* amorphous-phase MgSiO3, one H2O molecule, at one cell's bottleneck, centred 1.51 Å from the nearest atom of the undisturbed glass, closest contact H to O 1.69 Å: PBE0-D3(BJ) on r2SCAN+rVV10 geometries (remark: not checked against measurements; a learned potential made the glass; for the intact gas, which may also react with the glass; the gas reacts beyond the saddle; one of the path's saddles is unconfirmed, so the barrier may be too low; a lower path may be missing; the top is approximate, as no saddle converged) E_a for permeation (highest transition state on the easiest route through the glass vs. the free gas) 1.56 eV, diffusion activation energy E_D (maximum along the most favourable pathway through the glass, measured from the most stable site) 3.05 eV
* amorphous-phase SnO2, one Kr atom, at one cell's bottleneck, in a ring of 6 Sn and 6 O atoms, centred 1.59 Å from the nearest atom of the undisturbed glass, closest contact Kr to O 2.48 Å: PBE0-D3(BJ) on r2SCAN+rVV10 geometries (remark: not checked against measurements; a learned potential made the glass; bonds of the glass change; a lower path may be missing) E_a for permeation (highest transition state on the easiest route through the glass vs. the free gas) 6.26 eV, diffusion activation energy E_D (maximum along the most favourable pathway through the glass, measured from the most stable site) 4.17 eV
* amorphous-phase TiSi2O6, one triplet O2 molecule, at one cell's bottleneck, in a ring of 3 Ti, 4 Si and 7 O atoms, centred 2.33 Å from the nearest atom of the undisturbed glass, closest contact O to O 2.46 Å: r2SCAN on r2SCAN+rVV10 geometries (remark: not checked against measurements; a learned potential made the glass; the search can miss sites where the gas takes an electron or reacts) E_a for permeation (highest transition state on the easiest route through the glass vs. the free gas) 1.02 eV, diffusion activation energy E_D (maximum along the most favourable pathway through the glass, measured from the most stable site) 1.01 eV
* amorphous-phase GeSe2, one triplet O2 molecule, at one cell's bottleneck, centred 2.12 Å from the nearest atom of the undisturbed glass, closest contact O to Se 2.76 Å: r2SCAN+rVV10 (remark: not checked against measurements; a learned potential made the glass; the search can miss sites where the gas takes an electron or reacts; the top is approximate, as no saddle converged) E_a for permeation (highest transition state on the easiest route through the glass vs. the free gas) 0.61 eV, diffusion activation energy E_D (maximum along the most favourable pathway through the glass, measured from the most stable site) 0.83 eV, zero-point energy correction to the permeation barrier 0.03 eV
* amorphous As2Se3, one NO molecule, at one cell's bottleneck, centred 2.4 Å from the nearest atom of the undisturbed glass, closest contact N to Se 2.61 Å: r2SCAN on r2SCAN+rVV10 geometries (remark: not checked against measurements; a learned potential made the glass; the search can miss sites where the gas takes an electron or reacts) E_a for permeation (highest transition state on the easiest route through the glass vs. the free gas) 0.70 eV, diffusion activation energy E_D (maximum along the most favourable pathway through the glass, measured from the most stable site) 0.79 eV